Computed values

According to r2SCAN+rVV10, C10H8Cu2N8 in P21/c has an energy above hull of 318 meV/atom, a cohesive energy of 4.93 eV/atom and a density of 2.17 g/cm³.

According to r2SCAN+U+rVV10, NaBaMnCl6 in C2 has an energy above hull of 69 meV/atom and a density of 2.84 g/cm³.